Task: estimate the r²SCAN+rVV10 result for K3Na3CaI8 (potassium sodium calcium iodide) in R-3m.
Answer: K 3p orbital occupancy per atom 6.0, centroid of the occupied K 3p PDOS (E_VBM = 0) -12.46 eV, I 5p orbital occupancy per atom 5.7 and centroid of the occupied I 5p PDOS (E_VBM = 0) -0.86 eV

Q: What does r²SCAN+rVV10 give for K4BiPu3S8 in R-3m?
A: The Pu 5f orbital occupancy per atom is 5.3, the centroid of the occupied Pu 5f PDOS (E_VBM = 0) is -0.60 eV, the S 3p orbital occupancy per atom is 4.8 and the centroid of the occupied S 3p PDOS (E_VBM = 0) is -2.81 eV.